DFT results

At the r2SCAN level, Ni6Fe2MgGe4 (P6/mmm, #191) shows a largest atomic magnetic moment of 3.30 μB, a spontaneous magnetization of 0.00 T, a modulus of the electron spin polarization P(E_F) of 0.0 % and a magnetic energy difference ΔE = E_other − E_FM (lowest-energy other order) of -39 meV per magnetic atom.
According to r²SCAN+U+rVV10, RuMnBr6 (R-3, #148) (remark: the magnetic order is undecided) has a largest atomic magnetic moment of 4.48 μB, a spontaneous magnetization of 0.17 T and a magnetic energy difference ΔE = E_other − E_FM (lowest-energy other order) of 5 meV per magnetic atom.
According to r²SCAN+U, CoBiF6 (P-1, #2) has a largest atomic magnetic moment of 3.11 μB and a spontaneous magnetization of 0.00 T.
At the r2SCAN level, MnCoK2S4 (C2, #5) shows a largest atomic magnetic moment of 3.08 μB, a spontaneous magnetization of 0.00 T and a magnetic energy difference ΔE = E_other − E_FM (lowest-energy other order) of -260 meV per magnetic atom.
At the PBE level, Fe2PrSiC (Cmcm, #63) (remark: 4f moments left out) shows a largest atomic magnetic moment of 0.79 μB, a spontaneous magnetization of 0.00 T, a modulus of the electron spin polarization P(E_F) of 0.0 % and a magnetic energy difference ΔE = E_other − E_FM (lowest-energy other order) of -7 meV per magnetic atom.
At the r2SCAN level, Fe2GeSe5 (C2, #5) shows a largest atomic magnetic moment of 3.38 μB, a spontaneous magnetization of 0.00 T and a magnetic energy difference ΔE = E_other − E_FM (lowest-energy other order) of -416.8 meV per magnetic atom.
At the r²SCAN+rVV10 level, MoOCl (P21/m, #11) shows a largest atomic magnetic moment of 0.57 μB and a spontaneous magnetization of 0.24 T.
According to r2SCAN, Gd2NH3 (P-3m1, #164) has a largest atomic magnetic moment of 6.82 μB, a spontaneous magnetization of 2.49 T, a modulus of the electron spin polarization P(E_F) of 100 % and a magnetic energy difference ΔE = E_other − E_FM (lowest-energy other order) of 1 meV per magnetic atom.